With DFT (LDA), we obtain for Sn_{Bi} (site 2 of 2) in BaBiO3 in P-1 (substitution level 1/6) a N(E) within ~0.4 eV of EF of 0.129 states/eV per atom.

Calculations on V_{Sn}^× (site 1 of 2) in AgSn2Sb3 in Cc (supercell size: 36 atoms, reference: pure elements) with SG4 (remark: doubtful: it includes the strain energy of another functional's geometry) yield a formation energy E_f of 0.98 eV.

With HISS, we obtain for Al_{Ge} in a sheet of GeSe (doped with 6.25% aluminum) (remark: doubtful) an ionization potential of 5.31 eV.

Calculations on v_{V}^× in V2Ir3Zn in P4/mmm (periodic cell with 24 atoms) with DFT-PBEsol yield a N(E) within ~0.4 eV of EF of 0.769 states/eV per atom.